Q: What does r2SCAN+rVV10 give for the reaction O-H* + Ru(EtCp)2 → O-Ru(EtCp)* + EtCpH (Ru(EtCp)2 = bis(ethylcyclopentadienyl)ruthenium) at a full inhibitor layer of (dimethylamino)trimethylsilane (bound by SiMe3(NMe2) + H* → SiC3H9* + C2H7N; 3.4 per nm²), less one molecule per cell, on amorphous InGaZnO4 with 6.9 OH per nm² (1.16 nm² cell) (remark: one patch of a glass that a learned potential made; the slab has a lower form)?
A: The Bader net atomic charge of the reacting O at the saddle point is -1.20 e, the Bader net atomic charge of the reacting H at the saddle point is 0.32 e, the Bader net atomic charge of the reacting Ru at the saddle point is 0.78 e and the Bader net atomic charge of the reacting C at the saddle point is -0.30 e.

Q: What does r2SCAN+rVV10 give for the reaction O-H* + MoO2Cl2 → O-MoO2Cl* + HCl at a full inhibitor layer of 1,2,4-triazole (bound by triazole + OH* → C2H2N3* + H2O; 3.4 per nm²) on a-SiO2 slab with 4.1 surface OH per nm² (1.45 nm² supercell) (remark: one patch of a glass that a learned potential made; the slab has a lower form)?
A: The Bader net atomic charge of the reacting O at the saddle point is -1.46 e, the Bader net atomic charge of the reacting H at the saddle point is 0.47 e, the Bader net atomic charge of the reacting Mo at the saddle point is 2.56 e and the Bader net atomic charge of the reacting Cl at the saddle point is -0.48 e.